| Formula | Symmetry | System | Method | Remark | Result |
|---|---|---|---|---|---|
| ZrCu3S4 | P-43m | on the lattice of TiCu3S4 | r²SCAN | - | nearest-neighbor distance averaged over all atoms 2.375 Å; ⟨d⟩ from the Zr site to its 4 NNs 2.399 Å |
| Al4P3Sb | R3m | under uniaxial strain of +1.2% in the [0001] direction | r²SCAN | without LO-TO splitting | maximum zone-center phonon frequency (no LO-TO splitting) 452 cm-1 |
| Al4Ir5Mo | P4/mmm | - | PET-OMAD-S (machine-learned potential) | - | bulk modulus B_0 246 GPa |
| Mn2GeTe4 | I-42m | - | LDA | - | formation energy 0.05 eV/atom |